DFT results

Mg3HgTe4 (P-43m) (+3% uniaxial strain along [001]) was studied in r2SCAN meta-GGA, where its wavenumber of the lowest-lying optical phonon at the Brillouin zone centre (negative if imaginary) equals 33.67 cm-1.
Within LDA (VWN), MnTeF (#156) (remark: not the ground state) is found to have a near-Fermi-level density of states (DOS, window half-width ≈ 0.2 eV) of 0.382 states/eV per atom, a ⟨vF⟩ of 4.907 10⁵ m/s, a spin polarization near the Fermi level of 45.05 % and a maximum spin magnetic moment on a single atom of 3.942 μ_B.